DFT results

r2SCAN gives Rh5ZnGa6 in No. 71 a Ga 4p orbital occupancy per atom of 2.1 and a centre of gravity of the occupied Ga 4p states with respect to the Fermi energy of -4.75 eV.
r2SCAN gives LaPd5Sn2 in Immm a R(450 nm) of 46 %, a R(550 nm) of 49 %, a R(633 nm) of 49 % and a R(650 nm) of 50 %.
r2SCAN predicts that KTeOF3 in No. 4 has an electron effective mass along b of 1.2 mₑ and a me* along c of 5.9 mₑ.
r2SCAN+U gives BaFe2Nb4O14 in No. 2 a K/G of 1.85, a longitudinal speed of sound of 4.36 km/s, a transverse speed of sound of 2.44 km/s, a vm of 2.72 km/s, a Debye temperature of 315 K and a minimum lattice contribution to the thermal conductivity of 0.78 W/mK.
r2SCAN gives Ag2Au2In in No. 12 a ħω_p of 7.24 eV, an rms electron group velocity at EF of 11.7 ×10⁵ m/s, a bulk resistivity × electron mean free path of 11.4 ×10⁻¹⁶ Ω m², a lowest plasma frequency ωp of 6.65 eV, a Drude plasma energy (maximum over directions) of 7.75 eV and a figure of merit ρλ along the optimal transport axis of 10.1 ×10⁻¹⁶ Ω m².
r2SCAN gives BaCaSn in No. 62 a zz component of the Ba electric-field-gradient tensor in its principal axis system of 6.56 ×10²¹ V/m², a η of the EFG at Ba of 0.36, a Ba NQCC (absolute value) of 37.4 MHz, a max. NQR freq. (Ba) of 19.1 MHz, a zz component of the Ca electric-field-gradient tensor in its principal axis system of -0.37 ×10²¹ V/m² and a η of the EFG at Ca of 0.77.
r2SCAN predicts that SrMgAgGe2 in No. 119 has a Mg NQCC (absolute value) of 4.00 MHz, a max. NQR freq. (Mg) of 1.20 MHz, a zz component of the Ag electric-field-gradient tensor in its principal axis system of -3.36 ×10²¹ V/m², a η of the EFG at Ag of 0.00, a zz component of the Ge electric-field-gradient tensor in its principal axis system of -7.31 ×10²¹ V/m² and a η of the EFG at Ge of 0.63.
r2SCAN gives CuZn2AlS4 in No. 121 a calculated energy band gap of 2.19 eV.
HSE06 gives TaSeBr in No. 12 a calculated energy band gap of 0.00 eV.
r2SCAN predicts that Sr2Au3In6 in No. 189 (remark: metallic, and in good metals electrons carry most of the heat) has a K/G of 2.64, a longitudinal speed of sound of 3.23 km/s, a transverse speed of sound of 1.62 km/s, a vm of 1.82 km/s, a Debye temperature of 183 K and a minimum lattice contribution to the thermal conductivity of 0.41 W/mK.
r2SCAN gives Ru2Zn6Ge in C2/m a CIELAB lightness L* of 75, a CIELAB a* of -2, a colour coordinate b* of 1 and a CIELAB chroma of 2.
r2SCAN+rVV10 gives Cs2Mg2InCl7 in No. 139 an average volume per atom of 27.8 Å^3/atom.
r2SCAN predicts that FeHf5Te3 in No. 62 has a Fe 3d orbital occupancy per atom of 6.8, a centre of gravity of the occupied Fe 3d states with respect to the Fermi energy of -2.23 eV, a Hf 5d orbital occupancy per atom of 3.1, a centre of gravity of the occupied Hf 5d states with respect to the Fermi energy of -2.23 eV, a Te 5s orbital occupancy per atom of 1.7 and a centre of gravity of the occupied Te 5s states with respect to the Fermi energy of -12.07 eV.
r2SCAN+rVV10 gives Ta4MoSe10 in R3m a ħω_p of 1.99 eV, an rms electron group velocity at EF of 2.96 ×10⁵ m/s, a bulk resistivity × electron mean free path of 38.3 ×10⁻¹⁶ Ω m², a lowest plasma frequency ωp of 0.20 eV, a Drude plasma energy (maximum over directions) of 2.43 eV and a figure of merit ρλ along the optimal transport axis of 25.6 ×10⁻¹⁶ Ω m².
r2SCAN predicts that Y3ScIn4 in No. 123 has a ħω_p of 3.33 eV, an rms electron group velocity at EF of 4.69 ×10⁵ m/s, a bulk resistivity × electron mean free path of 25.1 ×10⁻¹⁶ Ω m², a lowest plasma frequency ωp of 2.66 eV, a Drude plasma energy (maximum over directions) of 3.62 eV and a figure of merit ρλ along the optimal transport axis of 22.0 ×10⁻¹⁶ Ω m².
r2SCAN+U gives PbInPuCl6 in No. 163 a magnetization M of 0.56 μ_B/atom.
r2SCAN+rVV10 gives Bi3Sb in No. 160 an ε″ (interband, 3 eV) of 8.5 and an ε″ (interband, 5 eV) of 3.2.
r2SCAN gives HoZnIn in No. 194 a R(450 nm) of 44 %, a R(550 nm) of 42 %, a R(633 nm) of 49 % and a R(650 nm) of 51 %.
r2SCAN predicts that La5Pb3S in No. 193 has an average volume of lanthanum atoms by Bader partitioning of 25.9 Å^3, an average volume of lead atoms by Bader partitioning of 44.7 Å^3 and an average volume of sulfur atoms by Bader partitioning of 26.0 Å^3.
r2SCAN shifted to the HSE06 gap gives KSrBO3 in P63/mmc a RI at 589 nm (polarization ⊥ c) of 1.64 and an index of refraction for c-polarized light (589 nm) of 1.62.
r2SCAN gives Mg6Si2N in No. 225 an ε″ (interband, 0.5 eV) of 29, an ε″ (interband, 0.75 eV) of 7.6, an ε″ (interband, 1 eV) of 2.8, an ε″ (interband, 1.25 eV) of 1.7, an ε″ (interband, 1.5 eV) of 9.9 and an ε″ (interband, 2 eV) of 33.
r2SCAN predicts that Y6Ag5Sb in No. 71 has an average volume of yttrium atoms by Bader partitioning of 17.3 Å^3, an average volume of silver atoms by Bader partitioning of 30.4 Å^3 and an average volume of antimony atoms by Bader partitioning of 37.2 Å^3.
r2SCAN shifted to the HSE06 gap + spin-orbit coupling predicts that CsBiCdCl6 in No. 149 has a RI at 589 nm (polarization ⊥ c) of 1.88 and an index of refraction for c-polarized light (589 nm) of 1.85.
r2SCAN gives BaMg2Sn2 in No. 129 an ε1 at 633 nm of 12 and an imaginary permittivity ε″ at 633 nm of 22.
r2SCAN gives W2Mn3Si in P63/mmc a N(EF) of 0.45 per eV per atom.
r2SCAN gives Sc2IO6 in P42/mnm a (ρλ)_max (worst transport axis) of 54.3 ×10⁻¹⁶ Ω m².
r2SCAN+rVV10 gives YAuSnSe3 in Pnma an average volume of yttrium atoms by Bader partitioning of 15.9 Å^3, an average volume of gold atoms by Bader partitioning of 24.6 Å^3, an average volume of tin atoms by Bader partitioning of 23.9 Å^3 and an average volume of selenium atoms by Bader partitioning of 30.8 Å^3.
r2SCAN gives V3P in No. 86 a ħω_p of 1.79 eV, an rms electron group velocity at EF of 1.58 ×10⁵ m/s, a bulk resistivity × electron mean free path of 25.9 ×10⁻¹⁶ Ω m², a lowest plasma frequency ωp of 1.73 eV, a Drude plasma energy (maximum over directions) of 1.81 eV and a figure of merit ρλ along the optimal transport axis of 24.8 ×10⁻¹⁶ Ω m².
r2SCAN gives La7Ag2Te2 in Imm2 a calculated SOC-corrected band gap of 0.00 eV.
r2SCAN+U gives Mn5Cr4O12 in No. 2 an elastic stiffness constant C44 of 81.4 GPa, an elastic stiffness constant C55 of 42.0 GPa, an elastic stiffness constant C66 of 82.3 GPa, an elastic stiffness constant C14 of 3.7 GPa, an elastic stiffness constant C15 of -0.4 GPa and an elastic stiffness constant C16 of -1.9 GPa.
r2SCAN predicts that In2Ga3Bi in No. 12 (remark: elastically unstable) has a ρ of 7.00 g/cm^3.
r2SCAN predicts that FeNi in No. 227 has an ε″ (interband, 0.5 eV) of 74, an ε″ (interband, 0.75 eV) of 30, an ε″ (interband, 1 eV) of 15, an ε″ (interband, 1.25 eV) of 14, an ε″ (interband, 1.5 eV) of 17 and an ε″ (interband, 2 eV) of 24.